Simulation summary

crystal & case & theory & remark & result \\
\hline
cleavage of adsorbed CH$_2$CH into adsorbed CH$_2$C and one H adatom on the Si-terminated (021) face of TiSi$_2$ in the C49 structure (lattice constants ordered a < c < b) & - & optB88-vdW//rev-vdW-DF2 & not checked against measurements & ΔE$_{rxn}$ (species adsorbed separately) 0.27 eV \\
a-SiO$_2$ with a surface OH coverage of 4.1 per nm² & reaction Ru(PhEt)(Et-chd) → Ru(PhEt)* + Et-chd (with further changes of bonds; Ru(PhEt)(Et-chd) = (1-ethyl-1,4-cyclohexadiene)(ethylbenzene)ruthenium), 1.45 nm² cell & rev-vdW-DF2//r²SCAN+rVV10 & not checked against measurements; one patch of a glass that a learned potential made; other bonds change too; the slab has a lower form & reaction energy between isolated reactants and isolated products 0.88 eV \\
dissociation of adsorbed RuF3 into adsorbed RuF2 and F on Ru(0001) & - & rev-vdW-DF2 & this method puts whole depositions too far uphill & ΔE$_{rxn}$ (species adsorbed separately) 0.01 eV \\
amorphous Si3N4 with 4.3 NH2 and 4.3 NH per nm² & reaction [C4H8O]* + Mo(PhEt)2 → [C4H8O]Mo(PhEt)* + PhEt (Mo(PhEt)2 = bis(ethylbenzene)molybdenum) at a full inhibitor layer of butanal (bound by butanal → C4H8O*; 0.9 per nm²), 1.16 nm² cell & optB88-vdW//r²SCAN+rVV10 & not checked against measurements; its edge-sharing tetrahedra may be unusually reactive; one patch of a glass that a learned potential made; the slab has a lower form & ΔE$_r$ for forming the adsorbed products from the non-interacting reactants -0.18 eV; reaction energy between isolated reactants and isolated products 0.92 eV \\